1. CuSr (space group P63/mmc), (0001) facet, terminated by Sr over 2 Cu: r²SCAN+rVV10 surface energy 0.4 J/m²
2. Na4P4O8N4H4·2H2O (space group C2/c), (1 0 -1) facet, terminated by H over H, NaO and O: r2SCAN surface energy 0.4 J/m²
3. lanthanum fluoride selenide (space group P63/mmc), (10-10) facet, terminated by F (out of LaF) over La (out of LaF) and 2 Se: r2SCAN surface energy 0.6 J/m²
4. lithium arsenide (space group P63/mmc), (10-10) facet, terminated by half a plane of Li over Li2As: r2SCAN surface energy 0.5 J/m²
5. arsenic selenide (space group P-3m1), (10-11) facet, terminated by As over 3 Se: r²SCAN+rVV10 surface energy 0.2 J/m²
6. NaBC6H3F5 (space group P21), (1 0 -2) facet, terminated by F over H: r²SCAN+rVV10 surface energy 0.2 J/m²
7. Zn2LaPN4 (space group I-42m), (1 0 2) facet, terminated by N over N and LaZn2P: r2SCAN surface energy 1.6 J/m²
8. Mg2AsN3 (space group Cmc21), (1 0 0) facet, terminated by Mg over N: r2SCAN surface energy 1.5 J/m²
9. FeZr3 (space group C2/m), (0 0 1) facet, terminated by Zr over Fe: r2SCAN surface energy 1.8 J/m²
10. Y2B5 (space group P21/c), (0 0 1) facet, terminated by half a plane of Y over B: r2SCAN surface energy 2.2 J/m²
11. RuYSi (space group Pnma), (1 0 0) facet, terminated by Si over Ru: r2SCAN surface energy 1.9 J/m²
12. Na2BaMgP2O8 (space group P-3), (10-10) facet, terminated by O over NaPO: r2SCAN surface energy 1.1 J/m²
13. Hf2AlN (space group R-3m), (10-11) surface, ending in half a plane of Al over Hf: r2SCAN surface energy 2.0 J/m²
14. BaSrPd2P2 (space group P-3m1), (0001) surface, ending in half a plane of Ba over PdP: r2SCAN surface energy 1.0 J/m²
15. TiNiCuIn (space group F-43m), (110) surface, ending in TiNiCuIn over TiNiCuIn: r2SCAN surface energy 1.7 J/m²
16. Ni2RhTe6 (space group P-31m), (10-12) surface, ending in half a plane of Te over half a plane of Te, Ni, half a plane of Te and Rh: r²SCAN+rVV10 surface energy 0.6 J/m²
17. cubic rubidium sulfide, (1 1 0) facet, terminated by half a plane of Rb2S over Rb2S: r²SCAN+rVV10 surface energy 0.3 J/m²
18. Zn2CaSb2 (space group P-3m1), (10-12) facet, terminated by Sb over Zn: r²SCAN+rVV10 surface energy 0.6 J/m²
19. juangodoyite Na2Cu(CO3)2 (space group P21/c), (100) surface, ending in NaO over O: r2SCAN surface energy 0.5 J/m²
20. Al4PtIr3La2 (space group P-4m2), (1 1 2) facet, terminated by IrAl over La2IrPtAl2: r2SCAN surface energy 1.4 J/m²
21. ScAlCO (space group R-3m), (10-11) surface, ending in half a plane of Sc over O: r2SCAN surface energy 2.1 J/m²
22. BaInNbO5 (space group C2/c), (100) surface, ending in O over O and BaInNbO: r2SCAN surface energy 0.7 J/m²
23. Pd2SrAs2 (space group I4/mmm), (1 0 3) facet, terminated by Pd over As: r2SCAN surface energy 0.6 J/m²
24. Cu2MgV2O8 (space group P21/c), (001) surface, ending in O over Mg: r2SCAN surface energy 0.5 J/m²
25. InBiO2 (space group P63/mmc), (0001) facet, terminated by half a plane of Bi over O: r2SCAN surface energy 1.1 J/m²
26. double perovskite IrNd2NaO6, (0 1 0) facet, terminated by O over O and Nd: r2SCAN surface energy 1.3 J/m²
27. La5Cu4As4O4Cl2 (space group I4/mmm), (001) surface, ending in Cl over La: r2SCAN surface energy 0.2 J/m²
28. Ga2Rh2ScLa (space group P-3m1), (0001) facet, terminated by half a plane of La over Ga: r2SCAN surface energy 1.3 J/m²
29. NiSb2O6 (space group P42/mnm), (001) surface, ending in half a plane of NiO2 over SbO2: r²SCAN+U surface energy 1.8 J/m²
30. Mg2Ba5 (space group Ibam), (0 2 1) facet, terminated by Ba over Ba and BaMg2: r2SCAN surface energy 0.3 J/m²
31. RbHgSbSe3 (space group P21/c), (111) surface, ending in RbHgSe over Se: r²SCAN+rVV10 surface energy 0.3 J/m²
32. SnAl4O7 (space group Pmn21), (1 0 0) facet, terminated by half a plane of SnO over AlO: r2SCAN surface energy 1.1 J/m²